r²SCAN on HSE06 geometries run on rutile GeO2 (P42/mnm), As on Ge's site next to a vacancy of O, charge 0, spin 1/2, about Cs symmetry, nucleus: Ge with 5 O at 1.87 to 1.96 Å, with the most spin (remark: this charge is never the stable one; the isotropic part lacks core polarization) finished: isotropic ⁷³Ge hyperfine coupling a = -686 MHz, axial ⁷³Ge hyperfine coupling b (A∥ = a + 2b) = -12.4 MHz
DD-PBE0 on HSE06 geometries run on Ge-I, As-vacancy complex (As_Ge–Va_Ge), at the measured lattice, charge 0, spin 1/2, about Cs symmetry, nucleus: Ge with 4 Ge at 2.45 to 2.46 Å, 4.18 Å from the atom with the most spin (remark: probably depends on the cell's size; sensitive to the k-mesh; rough, as it's sensitive to the k-mesh; the isotropic part lacks core polarization) finished: isotropic ⁷³Ge hyperfine coupling a = -5.30 MHz, axial ⁷³Ge hyperfine coupling b (A∥ = a + 2b) = -1.83 MHz
DD-PBE0 on HSE06 geometries run on zinc-blende SiGe (F-43m), Hg on Si's site, an ordered alloy, charge 0, spin 1, about C3v symmetry, nucleus: Ge with 3 Si at 2.37 Å and 1 Hg at 2.49 Å, 4.23 Å from the atom with the most spin (remark: the ground state is unsure; the isotropic part lacks core polarization) finished: isotropic ⁷³Ge hyperfine coupling a = 4.58 MHz, axial ⁷³Ge hyperfine coupling b (A∥ = a + 2b) = 0.42 MHz
r²SCAN on HSE06 geometries run on α-Al2O3 (No. 167), substitutional Ca impurity at the Al site next to a substitutional Ge impurity at the Al site (Ca_Al–Ge_Al), charge +1, spin 1/2, about C1 symmetry, nucleus: Ge with 6 O at 1.88 to 1.92 Å, part of the defect, 5.3 Å from the atom with the most spin (remark: the isotropic part lacks core polarization) finished: isotropic ⁷³Ge hyperfine coupling a = 0.24 MHz, axial ⁷³Ge hyperfine coupling b (A∥ = a + 2b) = -0.03 MHz